Calculated properties

## thortveitite-type indium disilicate, biaxial ε_∥ = +1%, (001) plane
PET-MAD-S 1.6 (machine-learned potential) results
energy relative to the unstrained cell: 1.631 meV/atom
mean in-plane stress, positive in tension: 2.153 GPa

## CuZn (space group No. 166), (0001) plane strained biaxially by +2.25%, remaining dimensions unchanged
DFT (PBE) results
remark: doubtful
energy relative to the unstrained cell: 10.37 meV/atom

## MgCu4Sn (space group F-43m), -0.75% uniaxial strain along [110]
DFT (PBE) results
energy relative to the unstrained cell: 0.402 meV/atom
uniaxial stress, positive in tension: -1.010 GPa

## YRe2SiC (space group Cmcm), -2% biaxial strain in the (001) plane
SevenNet-0 (machine-learned potential) results
energy relative to the unstrained cell: 8.437 meV/atom
mean in-plane stress, positive in tension: -4.306 GPa

## Zn₆SeS₂Te₃ (space group No. 157), biaxial ε_∥ = +1.6%, (0001) plane
DFT (PBEsol) results
energy relative to the unstrained cell: 4.357 meV/atom
mean in-plane stress, positive in tension: 1.779 GPa

## Ge7Si (space group Cmm2), -1% biaxial strain in the (001) plane
PET-OMat-S (machine-learned potential) results
energy relative to the unstrained cell: 2.095 meV/atom
mean in-plane stress, positive in tension: -1.456 GPa

## TaSbO₅ (space group No. 10), biaxial ε_∥ = +2.4%, (001) plane
MACE-MPA-0 (machine-learned potential) results
energy relative to the unstrained cell: 18.84 meV/atom
mean in-plane stress, positive in tension: 8.485 GPa

## ordered Ge₀.₅Si₀.₅O₂ (space group No. 113), +1.5% axial strain in the [001] direction
PET-MAD-S 1.6 (machine-learned potential) results
energy relative to the unstrained cell: 3.010 meV/atom
uniaxial stress, positive in tension: 7.436 GPa

## BaTiO₃ (BTO) (space group No. 6), biaxial ε_∥ = +1%, (001) plane
rigid-ion Morse (force field) results
remark: doubtful
energy relative to the unstrained cell: 1.609 meV/atom
mean in-plane stress, positive in tension: 1.997 GPa

## ordered HfSn₀.₅Si₀.₅O₄ (space group No. 119), +1.2% axial strain in the [110] direction
PET-OMAD-S (machine-learned potential) results
energy relative to the unstrained cell: 0.688 meV/atom
uniaxial stress, positive in tension: 1.552 GPa

## Ge₂OF₂ (space group No. 12), biaxial ε_∥ = -1%, (001) plane
rev-vdW-DF2 results
energy relative to the unstrained cell: 0.671 meV/atom
mean in-plane stress, positive in tension: -0.276 GPa

## In5GaTe2Se4 (space group P3m1), +1.2% biaxial strain in the (0001) plane
PBE+D3(BJ) results
energy relative to the unstrained cell: 1.798 meV/atom
mean in-plane stress, positive in tension: 0.797 GPa